First-principles data

We ran PBEsol on LiNa₃O₄ (space group Cm, no. 8) and found that its electron effective mass m* is 0.93 m0.
We ran r2SCAN on a (101) thin film of Ta₃B₂ (~9 Å thick, outermost Ta replaced by Nb) and found that its calculated Eg is 0.0 eV.